[r2SCAN] C1 Si6 Sn3 in Imm2: calculated band gap = 0.0 eV
[HSE06] MgSnF6 in C2/m: calculated band gap = 7.6 eV
[PBEsol] N1 Ru2 in R-3m, external pressure of 8 GPa: calculated band gap = 0.0 eV
[HSE06] Hf1 O4 Sn1 in P21/m: calculated band gap = 4.4 eV
[QSGW] Al1 Li1 S2 in I-42d: calculated band gap = 5.7 eV
[B3PW91] Li2SnPbSe3 in Cm: calculated band gap = 1.3 eV
[DD-r2SCANH] MnTiF6 in Fm-3m: calculated band gap = 6.7 eV
[HSE06] O2 Pb1 Zn1 in Pnma, external pressure of 8 GPa: calculated band gap = 2.6 eV